Computed values

amorphous In-Ga-Zn oxide (In:Ga:Zn = 1:3:2), O atom (neighbours Ga at 1.84 Å (which has 4 O), Ga at 2.05 Å (6 O), In at 2.16 Å (5 O); 3.23 Å from the defect) at an O vacancy (charge +1; the missing O was bonded to 1 In and 2 Zn; nearest metals In at 2.0 Å, Zn at 2.0 Å, Zn at 2.5 Å, In at 3.4 Å and In at 3.4 Å) / HSE06 on r²SCAN geometries (remark: not checked against measurements; a learned potential made the glass; this form is never the stable one in HSE06) / one-third of the trace of the ¹⁷O hyperfine tensor -33.4 MHz / smallest-magnitude ¹⁷O A-tensor principal component -23.8 MHz / ¹⁷O hyperfine coupling Ayy (intermediate-magnitude principal value) -24.0 MHz / ¹⁷O hyperfine principal value (largest in magnitude) -52.5 MHz
InGaZnO4 (amorphous, low density, 4.75 g/cm³), O atom (neighbours Ga at 1.82 Å (which has 3 O), Zn at 1.95 Å (4 O), In at 2.07 Å (4 O); 2.79 Å from the defect) at an O vacancy (charge +1; the missing O was bonded to 2 In and 1 Ga; nearest metals Ga at 1.7 Å, In at 2.3 Å, In at 2.3 Å, Ga at 3.3 Å and Zn at 3.3 Å) / LAK on r²SCAN geometries (remark: not checked against measurements; a learned potential made the glass; this form is never the stable one in HSE06) / one-third of the trace of the ¹⁷O hyperfine tensor -75.5 MHz / smallest-magnitude ¹⁷O A-tensor principal component -67.2 MHz / ¹⁷O hyperfine coupling Ayy (intermediate-magnitude principal value) -67.3 MHz / ¹⁷O hyperfine principal value (largest in magnitude) -91.9 MHz
amorphous 5:1:3 indium-gallium-zinc oxide, O atom (neighbours In at 2.12 Å (which has 5 O), In at 2.13 Å (5 O), In at 2.17 Å (5 O); 2.41 Å from the defect) at an O vacancy (charge +1; the missing O was bonded to 3 In and 1 Zn; nearest metals Zn at 1.9 Å, In at 2.1 Å, In at 2.2 Å, In at 2.8 Å and Zn at 3.0 Å) / DFT (r2SCAN) (remark: not checked against measurements; a learned potential made the glass; it may ionize in a larger cell; this form is never the stable one in HSE06) / one-third of the trace of the ¹⁷O hyperfine tensor -63.1 MHz / smallest-magnitude ¹⁷O A-tensor principal component -56.3 MHz / ¹⁷O hyperfine coupling Ayy (intermediate-magnitude principal value) -56.9 MHz / ¹⁷O hyperfine principal value (largest in magnitude) -76.1 MHz
amorphous In-Ga-Zn oxide (In:Ga:Zn = 4:2:3), O atom (neighbours Zn at 2.00 Å (which has 4 O), In at 2.19 Å (5 O), In at 2.21 Å (4 O), In at 2.23 Å (6 O); 3.14 Å from the defect) at an O vacancy (charge +1; the missing O was bonded to 1 In and 2 Ga; nearest metals Ga at 1.8 Å, In at 1.9 Å, Ga at 2.9 Å, In at 3.0 Å and Zn at 3.3 Å) / LAK on r²SCAN geometries (remark: not checked against measurements; a learned potential made the glass; this form is never the stable one in HSE06) / one-third of the trace of the ¹⁷O hyperfine tensor -37.8 MHz / smallest-magnitude ¹⁷O A-tensor principal component -28.2 MHz / ¹⁷O hyperfine coupling Ayy (intermediate-magnitude principal value) -28.3 MHz / ¹⁷O hyperfine principal value (largest in magnitude) -56.8 MHz
amorphous Ga2O3, O atom (neighbours Ga at 1.84 Å (which has 4 O), Ga at 1.87 Å (4 O), Ga at 2.22 Å (5 O); 2.76 Å from the defect) at an O vacancy holding one H (charge 0; as H on metal; the missing O was bonded to 3 Ga; nearest metals Ga at 1.8 Å, Ga at 2.0 Å, Ga at 2.1 Å, Ga at 3.2 Å and Ga at 3.4 Å) / HSE06 on r²SCAN geometries (remark: not checked against measurements; a learned potential made the glass; this form is never the stable one in HSE06) / one-third of the trace of the ¹⁷O hyperfine tensor -31.6 MHz / smallest-magnitude ¹⁷O A-tensor principal component -25.9 MHz / ¹⁷O hyperfine coupling Ayy (intermediate-magnitude principal value) -26.0 MHz / ¹⁷O hyperfine principal value (largest in magnitude) -42.8 MHz
amorphous In-Ga-Zn oxide (In:Ga:Zn = 1:2:1), O atom (neighbours Ga at 1.91 Å (which has 3 O), Zn at 1.94 Å (4 O), Zn at 1.99 Å (4 O), In at 2.31 Å (6 O); 2.91 Å from the defect) at an O vacancy (charge +1; the missing O was bonded to 2 In and 1 Ga; nearest metals Ga at 1.9 Å, In at 2.2 Å, In at 2.3 Å, Zn at 2.9 Å and In at 3.7 Å) / LAK on r²SCAN geometries (remark: not checked against measurements; a learned potential made the glass; this form is never the stable one in HSE06) / one-third of the trace of the ¹⁷O hyperfine tensor -53.2 MHz / smallest-magnitude ¹⁷O A-tensor principal component -42.3 MHz / ¹⁷O hyperfine coupling Ayy (intermediate-magnitude principal value) -42.8 MHz / ¹⁷O hyperfine principal value (largest in magnitude) -74.5 MHz
amorphous In-Ga-Zn oxide (In:Ga:Zn = 3:2:1), O atom (neighbours Ga at 1.84 Å (which has 3 O), In at 2.05 Å (6 O), In at 2.28 Å (6 O); 3.01 Å from the defect) at an O vacancy (charge +1; the missing O was bonded to 2 In, 1 Ga and 1 Zn; nearest metals Ga at 2.0 Å, Zn at 2.5 Å, In at 2.7 Å, In at 3.1 Å and In at 3.6 Å) / DFT (r2SCAN) (remark: not checked against measurements; a learned potential made the glass; it may ionize in a larger cell; this form is never the stable one in HSE06) / one-third of the trace of the ¹⁷O hyperfine tensor -59.9 MHz / smallest-magnitude ¹⁷O A-tensor principal component -52.0 MHz / ¹⁷O hyperfine coupling Ayy (intermediate-magnitude principal value) -52.5 MHz / ¹⁷O hyperfine principal value (largest in magnitude) -75.2 MHz
amorphous 1:3:6 indium-gallium-zinc oxide, O atom (neighbours Ga at 1.90 Å (which has 3 O), Zn at 1.96 Å (3 O), Zn at 2.02 Å (4 O), In at 2.31 Å (6 O); 2.3 Å from the defect) at an O vacancy holding one H (charge 0; as H on metal; the missing O was bonded to 2 In, 1 Ga and 1 Zn; nearest metals In at 1.9 Å, Zn at 2.0 Å, Ga at 2.6 Å, In at 2.6 Å and Zn at 3.0 Å) / LAK on r²SCAN geometries (remark: not checked against measurements; a learned potential made the glass; this form is never the stable one in HSE06) / one-third of the trace of the ¹⁷O hyperfine tensor -59.0 MHz / smallest-magnitude ¹⁷O A-tensor principal component -47.8 MHz / ¹⁷O hyperfine coupling Ayy (intermediate-magnitude principal value) -48.0 MHz / ¹⁷O hyperfine principal value (largest in magnitude) -81.2 MHz
amorphous 2:3:1 indium-gallium-zinc oxide, O atom (neighbours Ga at 1.88 Å (which has 4 O), Ga at 2.09 Å (3 O), Zn at 2.12 Å (5 O), In at 2.16 Å (4 O); 2.49 Å from the defect) at an O vacancy (charge +1; the missing O was bonded to 1 In and 2 Ga; nearest metals Ga at 1.7 Å, In at 2.1 Å, Ga at 2.3 Å, Ga at 3.2 Å and Ga at 3.7 Å) / DFT (r2SCAN) (remark: not checked against measurements; a learned potential made the glass; this form is never the stable one in HSE06) / one-third of the trace of the ¹⁷O hyperfine tensor -62.8 MHz / smallest-magnitude ¹⁷O A-tensor principal component -54.9 MHz / ¹⁷O hyperfine coupling Ayy (intermediate-magnitude principal value) -55.0 MHz / ¹⁷O hyperfine principal value (largest in magnitude) -78.4 MHz
amorphous In-Ga-O with In:Ga = 1:2, O atom (neighbours Ga at 1.89 Å (which has 4 O), Ga at 1.95 Å (4 O), Ga at 2.11 Å (4 O), In at 2.38 Å (6 O); 2.81 Å from the defect) at an O vacancy (charge +1; the missing O was bonded to 2 In and 1 Ga; nearest metals Ga at 1.9 Å, In at 2.7 Å, Ga at 3.0 Å, Ga at 3.2 Å and In at 3.2 Å) / LAK on r²SCAN geometries (remark: not checked against measurements; a learned potential made the glass; it may ionize in a larger cell; this form is never the stable one in HSE06) / one-third of the trace of the ¹⁷O hyperfine tensor -90.0 MHz / smallest-magnitude ¹⁷O A-tensor principal component -78.0 MHz / ¹⁷O hyperfine coupling Ayy (intermediate-magnitude principal value) -79.0 MHz / ¹⁷O hyperfine principal value (largest in magnitude) -112 MHz
amorphous In-Ga-Zn oxide (In:Ga:Zn = 4:1:1), O atom (neighbours In at 2.12 Å (which has 5 O), In at 2.13 Å (5 O), In at 2.23 Å (6 O), In at 2.62 Å (6 O); 3.22 Å from the defect) at an O vacancy (charge +1; the missing O was bonded to 4 In; nearest metals In at 2.2 Å, In at 2.2 Å, In at 2.3 Å, In at 2.7 Å and In at 3.8 Å) / DFT (r2SCAN) (remark: not checked against measurements; a learned potential made the glass; it may ionize in a larger cell; this form is never the stable one in HSE06) / one-third of the trace of the ¹⁷O hyperfine tensor -50.2 MHz / smallest-magnitude ¹⁷O A-tensor principal component -43.8 MHz / ¹⁷O hyperfine coupling Ayy (intermediate-magnitude principal value) -44.0 MHz / ¹⁷O hyperfine principal value (largest in magnitude) -62.6 MHz
amorphous In-Zn-O with In:Zn = 1:3, O atom (neighbours In at 2.05 Å (which has 6 O), In at 2.08 Å (4 O), In at 2.16 Å (6 O); 2.49 Å from the defect) at an O vacancy holding two H (charge +1; as two H on metals; the missing O was bonded to 1 In and 3 Zn; nearest metals In at 1.9 Å, Zn at 2.1 Å, Zn at 2.2 Å, Zn at 2.4 Å and In at 3.3 Å) / DFT (r2SCAN) (remark: a learned potential made the glass; the structure isn't a minimum in HSE06; this form is never the stable one in HSE06) / one-third of the trace of the ¹⁷O hyperfine tensor -16.3 MHz / smallest-magnitude ¹⁷O A-tensor principal component -5.6 MHz / ¹⁷O hyperfine coupling Ayy (intermediate-magnitude principal value) -5.8 MHz / ¹⁷O hyperfine principal value (largest in magnitude) -37.5 MHz
amorphous In-Ga-Zn oxide (In:Ga:Zn = 5:1:6), O atom (neighbours Zn at 2.05 Å (which has 4 O), In at 2.30 Å (5 O), In at 2.33 Å (5 O); H at 0.972 Å; 0.97 Å from the defect) at an O vacancy holding two H (charge +1; as one H on metal and a hydroxyl; the missing O was bonded to 2 In and 1 Ga; nearest metals Ga at 1.9 Å, In at 2.4 Å, In at 2.5 Å, Zn at 3.2 Å and Zn at 3.7 Å) / HSE06 on r²SCAN geometries (remark: not checked against measurements; a learned potential made the glass; this form is never the stable one in HSE06) / one-third of the trace of the ¹⁷O hyperfine tensor -37.0 MHz / smallest-magnitude ¹⁷O A-tensor principal component -29.0 MHz / ¹⁷O hyperfine coupling Ayy (intermediate-magnitude principal value) -29.2 MHz / ¹⁷O hyperfine principal value (largest in magnitude) -52.8 MHz
amorphous In-Zn oxide (In:Zn = 1:1), O atom (neighbours Zn at 2.03 Å (which has 4 O), In at 2.09 Å (5 O), In at 2.23 Å (6 O); 2.93 Å from the defect) at an O vacancy (charge +1; the missing O was bonded to 3 In; nearest metals In at 1.9 Å, In at 2.1 Å, In at 2.7 Å, Zn at 3.0 Å and Zn at 3.3 Å) / LAK on r²SCAN geometries (remark: not checked against measurements; a learned potential made the glass; this form is never the stable one in HSE06) / one-third of the trace of the ¹⁷O hyperfine tensor -37.9 MHz / smallest-magnitude ¹⁷O A-tensor principal component -25.1 MHz / ¹⁷O hyperfine coupling Ayy (intermediate-magnitude principal value) -25.6 MHz / ¹⁷O hyperfine principal value (largest in magnitude) -62.9 MHz
amorphous 3:1:1 indium-gallium-zinc oxide, O atom (neighbours In at 2.10 Å (which has 4 O), In at 2.24 Å (6 O), In at 2.44 Å (6 O), In at 2.46 Å (6 O); 3.37 Å from the defect) at an O vacancy (charge +1; the missing O was bonded to 4 In; nearest metals In at 2.1 Å, In at 2.2 Å, In at 2.6 Å, In at 2.6 Å and In at 3.7 Å) / DFT (r2SCAN) (remark: not checked against measurements; a learned potential made the glass; the structure isn't a minimum in HSE06; it may ionize in a larger cell; this form is never the stable one in HSE06) / one-third of the trace of the ¹⁷O hyperfine tensor -38.5 MHz / smallest-magnitude ¹⁷O A-tensor principal component -29.1 MHz / ¹⁷O hyperfine coupling Ayy (intermediate-magnitude principal value) -29.2 MHz / ¹⁷O hyperfine principal value (largest in magnitude) -57.2 MHz
amorphous In-Ga oxide (In:Ga = 1:5), O atom (neighbours Ga at 1.86 Å (which has 4 O), Ga at 1.89 Å (5 O), In at 2.15 Å (4 O); 5.02 Å from the defect) at an O vacancy holding one H (charge 0; as H on metal; the missing O was bonded to 3 Ga; nearest metals Ga at 1.7 Å, Ga at 1.9 Å, Ga at 2.2 Å, In at 3.1 Å and Ga at 3.4 Å) / LAK on r²SCAN geometries (remark: not checked against measurements; a learned potential made the glass; this form is never the stable one in HSE06) / one-third of the trace of the ¹⁷O hyperfine tensor -93.0 MHz / smallest-magnitude ¹⁷O A-tensor principal component -81.0 MHz / ¹⁷O hyperfine coupling Ayy (intermediate-magnitude principal value) -81.0 MHz / ¹⁷O hyperfine principal value (largest in magnitude) -118 MHz
amorphous Ga-Zn-O with Ga:Zn = 1:1, O atom (neighbours Ga at 1.82 Å (which has 3 O), Zn at 1.98 Å (4 O), Zn at 2.02 Å (5 O), Zn at 2.34 Å (5 O); 3.15 Å from the defect) at an O vacancy (charge +1; the missing O was bonded to 2 Ga and 1 Zn; nearest metals Ga at 1.8 Å, Zn at 2.2 Å, Ga at 2.9 Å, Zn at 2.9 Å and Ga at 3.2 Å) / HSE06 on r²SCAN geometries (remark: not checked against measurements; a learned potential made the glass; this form is never the stable one in HSE06) / one-third of the trace of the ¹⁷O hyperfine tensor -44.1 MHz / smallest-magnitude ¹⁷O A-tensor principal component -31.9 MHz / ¹⁷O hyperfine coupling Ayy (intermediate-magnitude principal value) -32.5 MHz / ¹⁷O hyperfine principal value (largest in magnitude) -67.9 MHz
amorphous In-Zn-O with In:Zn = 5:1, O atom (neighbours In at 2.12 Å (which has 4 O), In at 2.23 Å (4 O), In at 2.25 Å (6 O), In at 2.33 Å (6 O); 2.53 Å from the defect) at an O vacancy (charge +1; the missing O was bonded to 3 In and 1 Zn; nearest metals In at 1.7 Å, Zn at 2.4 Å, In at 2.7 Å, In at 2.9 Å and In at 2.9 Å) / HSE06 on r²SCAN geometries (remark: not checked against measurements; a learned potential made the glass; it may ionize in a larger cell; this form is never the stable one in HSE06) / one-third of the trace of the ¹⁷O hyperfine tensor -70.6 MHz / smallest-magnitude ¹⁷O A-tensor principal component -60.9 MHz / ¹⁷O hyperfine coupling Ayy (intermediate-magnitude principal value) -61.5 MHz / ¹⁷O hyperfine principal value (largest in magnitude) -89.5 MHz
amorphous 2:1:2 indium-gallium-zinc oxide, O atom (neighbours Ga at 1.87 Å (which has 5 O), Zn at 1.92 Å (4 O), Zn at 1.98 Å (5 O); 3.32 Å from the defect) at an O vacancy (charge +1; the missing O was bonded to 1 In and 3 Zn; nearest metals In at 2.2 Å, Zn at 2.2 Å, Zn at 2.3 Å, Zn at 2.5 Å and Zn at 3.7 Å) / LAK on r²SCAN geometries (remark: not checked against measurements; a learned potential made the glass; it may ionize in a larger cell; this form is never the stable one in HSE06) / one-third of the trace of the ¹⁷O hyperfine tensor -47.5 MHz / smallest-magnitude ¹⁷O A-tensor principal component -41.6 MHz / ¹⁷O hyperfine coupling Ayy (intermediate-magnitude principal value) -41.8 MHz / ¹⁷O hyperfine principal value (largest in magnitude) -59.0 MHz
amorphous In-Ga-Zn oxide (In:Ga:Zn = 2:1:1), O atom (neighbours Zn at 1.90 Å (which has 3 O), In at 2.10 Å (4 O), Ga at 2.16 Å (4 O), In at 2.37 Å (6 O); 2.61 Å from the defect) at an O vacancy (charge +1; the missing O was bonded to 1 In, 1 Ga and 1 Zn; nearest metals Ga at 1.8 Å, In at 2.3 Å, Zn at 2.6 Å, Ga at 3.4 Å and Zn at 3.5 Å) / DFT (r2SCAN) (remark: not checked against measurements; a learned potential made the glass; it may ionize in a larger cell; this form is never the stable one in HSE06) / one-third of the trace of the ¹⁷O hyperfine tensor -122 MHz / smallest-magnitude ¹⁷O A-tensor principal component -106 MHz / ¹⁷O hyperfine coupling Ayy (intermediate-magnitude principal value) -107 MHz / ¹⁷O hyperfine principal value (largest in magnitude) -154 MHz
amorphous 1:1:2 indium-gallium-zinc oxide, O atom (neighbours Zn at 1.95 Å (which has 4 O), In at 2.18 Å (4 O), In at 2.19 Å (6 O), In at 2.23 Å (5 O); 2.85 Å from the defect) at an O vacancy (charge +1; the missing O was bonded to 2 In and 2 Zn; nearest metals Zn at 1.9 Å, In at 2.0 Å, In at 2.5 Å, Zn at 3.0 Å and Ga at 3.4 Å) / HSE06 on r²SCAN geometries (remark: not checked against measurements; a learned potential made the glass; this form is never the stable one in HSE06) / one-third of the trace of the ¹⁷O hyperfine tensor -60.8 MHz / smallest-magnitude ¹⁷O A-tensor principal component -51.1 MHz / ¹⁷O hyperfine coupling Ayy (intermediate-magnitude principal value) -51.1 MHz / ¹⁷O hyperfine principal value (largest in magnitude) -80.2 MHz
amorphous Ga-Zn-O with Ga:Zn = 2:1, O atom (neighbours Ga at 1.85 Å (which has 4 O), Ga at 1.88 Å (3 O), Zn at 1.98 Å (4 O); 2.8 Å from the defect) at an O vacancy (charge +1; the missing O was bonded to 3 Ga; nearest metals Ga at 1.6 Å, Ga at 1.9 Å, Ga at 2.1 Å, Zn at 3.2 Å and Ga at 3.2 Å) / LAK on r²SCAN geometries (remark: not checked against measurements; a learned potential made the glass; this form is never the stable one in HSE06) / one-third of the trace of the ¹⁷O hyperfine tensor -63.0 MHz / smallest-magnitude ¹⁷O A-tensor principal component -49.2 MHz / ¹⁷O hyperfine coupling Ayy (intermediate-magnitude principal value) -49.5 MHz / ¹⁷O hyperfine principal value (largest in magnitude) -90.3 MHz
amorphous In-Ga-O with In:Ga = 1:1, O atom (neighbours In at 2.05 Å (which has 6 O), In at 2.05 Å (4 O), In at 2.14 Å (7 O), Ga at 2.25 Å (5 O); 3.05 Å from the defect) at an O vacancy (charge +1; the missing O was bonded to 3 In; nearest metals In at 2.0 Å, In at 2.0 Å, In at 2.4 Å, Ga at 3.2 Å and In at 3.5 Å) / HSE06 on r²SCAN geometries (remark: not checked against measurements; a learned potential made the glass; this form is never the stable one in HSE06) / one-third of the trace of the ¹⁷O hyperfine tensor -60.5 MHz / smallest-magnitude ¹⁷O A-tensor principal component -50.4 MHz / ¹⁷O hyperfine coupling Ayy (intermediate-magnitude principal value) -50.5 MHz / ¹⁷O hyperfine principal value (largest in magnitude) -80.5 MHz
amorphous 3:1:2 indium-gallium-zinc oxide, O atom (neighbours Zn at 1.83 Å (which has 3 O), In at 2.07 Å (6 O), In at 2.08 Å (5 O); 2.52 Å from the defect) at an O vacancy holding two H (charge +1; as two H on metals; the missing O was bonded to 2 In, 1 Ga and 1 Zn; nearest metals In at 2.1 Å, In at 2.1 Å, Ga at 2.3 Å, Zn at 2.8 Å and Ga at 3.3 Å) / LAK on r²SCAN geometries (remark: a learned potential made the glass; this form is never the stable one in HSE06) / one-third of the trace of the ¹⁷O hyperfine tensor -26.7 MHz / smallest-magnitude ¹⁷O A-tensor principal component -3.4 MHz / ¹⁷O hyperfine coupling Ayy (intermediate-magnitude principal value) -3.5 MHz / ¹⁷O hyperfine principal value (largest in magnitude) -73.3 MHz